Simulation summary

When Rh5PdIn6 (Cmmm, orthorhombic) is calculated with r2SCAN, the unscreened plasma energy of free electrons is 4.84 eV, the least unscreened plasma energy over polarisations is 4.29 eV, the lowest plasmon is 12.16 eV, the plasmonic quality −ε1/ε2 at 633 nm is 0.07, the sunlight absorbed by an opaque piece is 44 % and the daylight through a 10 nm film is 36 %.
When MgPtCu4 (F-43m) is calculated with r2SCAN (remark: metallic, and in good metals electrons carry most of the heat), the electronic thermal conductivity by Wiedemann Franz at 300 K is 72 W/(m K), the bulk over shear modulus is 2.66, the longitudinal sound speed is 4.74 km/s, the transverse sound speed is 2.37 km/s, the mean sound speed is 2.66 km/s, the Debye temperature is 336 K and the minimum lattice thermal conductivity is 0.95 W/(m K).